FeCo3 in Fm-3m was studied in G0W0@PBEsol, where its τe at 2 eV (G₀W₀, PBEsol starting point) equals 2.5 fs, its inelastic mean free path λ for electrons at 2 eV from one-shot GW with a PBEsol starting point equals 2.0 nm, its inelastic mean free path λ for electrons at 5 eV from one-shot GW with a PBEsol starting point equals 1.2 nm, its G0W0/PBEsol hot-hole lifetime at 2 eV equals 3.1 fs, its hot-hole inelastic scattering length at 2 eV by G0W0 starting from PBEsol equals 0.6 nm and its majority/minority spin ratio of the hot-electron mean free path at 2 eV from one-shot GW on top of PBEsol equals 14.6. Fe2Ni in I4/mmm was studied in G0W0@PBEsol, where its τe at 2 eV (G₀W₀, PBEsol starting point) equals 2.9 fs, its inelastic mean free path λ for electrons at 2 eV from one-shot GW with a PBEsol starting point equals 1.0 nm, its inelastic mean free path λ for electrons at 5 eV from one-shot GW with a PBEsol starting point equals 1.2 nm, its G0W0/PBEsol hot-hole lifetime at 2 eV equals 2.5 fs, its hot-hole inelastic scattering length at 2 eV by G0W0 starting from PBEsol equals 0.5 nm and its majority/minority spin ratio of the hot-electron mean free path at 2 eV from one-shot GW on top of PBEsol equals 19.4.